| Formula | Space group | Functional | Result |
|---|---|---|---|
| AlCoNi<sub>2</sub> | P4/mmm, #123 | PBEsol+DMFT | calculated band gap 0.00 eV |
| Al<sub>2</sub>BaO<sub>6</sub>Pb | R-3, #148 | DFT-r2SCAN | formation energy -2.56 eV per atom |
| Ca<sub>3</sub>GdNP<sub>2</sub> | Immm, #71 | DFT-HSE06 | magnetic moment 1.00 μB per atom |
| AuBi<sub>2</sub>Cu<sub>4</sub>Ni<sub>5</sub> | Cm, #8 | DFT-r2SCAN | formation energy 0.20 eV per atom |